Simulation summary

- water molecule taken up intact or as two OH groups by a loosely packed amorphous InGaZnO4 network of density 5.24 g/cm³, at a site beside a void where it rests at charge 0 as two hydroxyls, with O bonded to Zn at 1.99 Å, Zn at 2.04 Å, In at 2.25 Å, and O bonded to Zn at 2.02 Å, In at 2.18 Å, Fermi level at the conduction band minimum, against water vapour: r²SCAN (remark: a learned potential made the glass; not checked against measurements, and a related check on crystals missed; without dispersion; one site in one model) formation energy at charge 0 -1.14 eV
- methylated amorphous SiO2 with 2.8 Si-CH3/nm² and 1.4 OH/nm² (model of SiOCH), inhibitor layer of 1,3-diisopropylimidazol-2-ylidene (bound by IiPr + H* → C9H17N2*), 1.45 nm² supercell: ωB97M-V//r²SCAN+rVV10 (remark: r2SCAN+rVV10 missed its lab check on layers' densities and losses; one more molecule would fit; one patch of a glass that a learned potential made; the slab may have a lower form) saturation coverage, until sites run out or further molecules gain over 0.5 eV less than the first 0.7 molecules per nm²